Calculated properties

HgGaBSe$_4$ (I$\bar{4}$)
functional: r2SCAN, of the electrons alone, at long wavelengths
birefringence: 0.059
refractive index: 2.803

ZnGeCl4 (P21/c)
functional: r2SCAN, of the electrons alone, at long wavelengths
birefringence: 0.119
refractive index: 1.848

ZnInGaO4 (R3m)
functional: r2SCAN, of the electrons alone
birefringence: 0.011
refractive index: 2.015

pyrite-type MgSe$_2$ (Pa$\bar{3}$)
functional: r2SCAN, of the electrons alone, at long wavelengths
birefringence: 0.000
refractive index: 2.549